Computed values

We ran learned potential, on a structure that it relaxed and DFT didn't on the Ni₄As₃Se₂ (0001) surface in R3m and found that its oxygen adatom adsorption energy E_ad predicted by an ML potential on its own relaxed structure is 2.41 eV, its adsorption energy E_ads of OOH (structure optimized and energy computed with a machine-learning interatomic potential) is 5.11 eV and its ΔE_ads(O) − ΔE_ads(OOH) (MLIP energies, MLIP-relaxed geometry) is -2.69 eV. When the PdAsSe (100) surface in P2₁3 is calculated with learned potential, on a structure that it relaxed and DFT didn't, the oxygen adatom adsorption energy E_ad predicted by an ML potential on its own relaxed structure is 1.52 eV, the adsorption energy E_ads of OOH (structure optimized and energy computed with a machine-learning interatomic potential) is 3.76 eV and the ΔE_ads(O) − ΔE_ads(OOH) (MLIP energies, MLIP-relaxed geometry) is -2.24 eV.